{"compound": "the reaction cyclo[C(CH2CH3)CH2CH2CH2CHCH]* → cyclo[C(CH2CH3)CH2CH2CHCHCH]* + H* on Ru(10-15)", "method": "optB88-vdW//rev-vdW-DF2", "remark": "the same calculation in rev-vdW-DF2 missed its lab check", "reaction barrier measured from the adsorbed reactant [eV]": 0.41}